Computed values

DFT-r2SCAN gives the (110) surface of chalcopyrite MgSiP2 (space group I-42d) (8.1 Å film) an ionization potential (IP) of 5.5 eV.
DFT (LDA) gives the (3 1 1) antifluorite sodium telluride surface (8.7 Å thick film) an ionization potential (IP) of 3.9 eV.
PBE+D4 gives a sheet of Sb2SeTe2 (space group R-3m) (2L) an ionization potential (IP) of 5.5 eV.
DFT-r2SCAN gives the (0 1 0) ordered SnS0.5Te0.5 surface (space group Cm) (4.3 Å thick film) an ionization potential (IP) of 5.0 eV.
PBE+D3(BJ) predicts that the (11-20) gallium phosphide surface (space group R-3m) (7.8 Å thick film) has an ionization potential (IP) of 5.2 eV. Measurements on GaP (F-43m) find an ionisation energy of 6.01 eV.
DFT-PBEsol gives the (11-20) MgS2 surface (space group R-3m) (7.9 Å thick film) an ionization potential (IP) of 5.2 eV.
DFT-PBEsol gives a sheet of InSbSe2Te (remark: doubtful) an ionization potential (IP) of 5.3 eV.
DFT-r2SCAN predicts that the (0001) beta-silicon nitride surface (space group P6_3/m) (7.3 Å thick film) has an ionization potential (IP) of 6.0 eV.